crystal & symmetry & system & functional & remark & result \\
\hline
diamond cubic silicon & - & defect pair of a substitutional Sn dopant and a substitutional Zn dopant (Sn_{Si}–Zn_{Si}), charge state 0 & DFT-r2SCAN & such values missed their lab check; one k-point can split like atoms by about 0.3 eV; the frozen core may make Si's shifts 10 to 20% too large & Si 2p ΔBE (initial state, defective minus perfect crystal, 2-atom average at 2.8 Å from the defect center) -0.44 eV; initial-state Si 2p core-level shift ΔEB with respect to the perfect crystal for the atom at 2.9 Å from the defect centre -0.61 eV; Si 2p ΔBE (initial state, defective minus perfect crystal, 2-atom average at 3.2 Å from the defect center) 0.05 eV; initial-state Si 2p core-level shift ΔEB with respect to the perfect crystal for the atom at 3.3 Å from the defect centre -0.01 eV; Si 2p ΔBE (initial state, defective minus perfect crystal, 3-atom average at 4.0 Å from the defect center) -0.14 eV; Si 2p ΔBE (initial state, defective minus perfect crystal, 2-atom average at 4.6 Å from the defect center) 0.06 eV \\
alpha-quartz silica & P3221, no. 154 & substitutional Au on the Si site (Au_{Si}), charge state -1 & DFT-r2SCAN & such values missed their lab check; the frozen core may make Si's shifts 10 to 20% too large & initial-state Si 2p core-level shift ΔEB with respect to the perfect crystal for the atom at 2.1 Å from the defect centre -1.21 eV; initial-state Si 2p core-level shift ΔEB with respect to the perfect crystal for the atom at 3.2 Å from the defect centre -1.26 eV; initial-state Si 2p core-level shift ΔEB with respect to the perfect crystal for the atom at 3.7 Å from the defect centre -1.28 eV; initial-state Si 2p core-level shift ΔEB with respect to the perfect crystal for the atom at 3.8 Å from the defect centre -0.86 eV; initial-state Si 2p core-level shift ΔEB with respect to the perfect crystal for the atom at 4.3 Å from the defect centre -1.25 eV \\